Calculated properties

HSEsol run on ordered Cd0.2Hg0.8Se0.4Te0.6 (I-4m2), (1 0 0) facet, 6.8 Å thick layer (remark: doubtful: it includes the strain energy of another functional's geometry) finished: specific surface energy = 0.23 J/m^2